{"compound": "ferroelectric orthorhombic ZrO2(210)/orthorhombic MgGeN2(010)", "method": "r2SCAN+rVV10 with HSE06 band edges", "valence band lineup (ZrO2 measured from MgGeN2) [eV]": -1.53, "conduction band lineup (ZrO2 measured from MgGeN2) [eV]": -0.20}
{"compound": "cubic GaSb(110)/cubic InP(110)", "method": "r2SCAN+rVV10", "valence band lineup (GaSb measured from InP) [eV]": 1.00}
{"compound": "tetragonal TeO2(110)/trigonal La2O3(0001)", "method": "r2SCAN+rVV10 with HSE06 band edges", "valence band lineup (TeO2 measured from La2O3) [eV]": 0.01, "conduction band lineup (TeO2 measured from La2O3) [eV]": -1.14}
{"compound": "zinc-blende ZnTe(100)/cubic GaSb(100), lattice match 2", "experiment": "the interface of GaSb with ZnTe: valence band offset 0.34 eV (GaSb's edge is the higher, (110) face, crystalline ZnTe on GaSb(110), photoemission)", "method": "r2SCAN+rVV10", "valence band lineup (ZnTe measured from GaSb) [eV]": -0.43}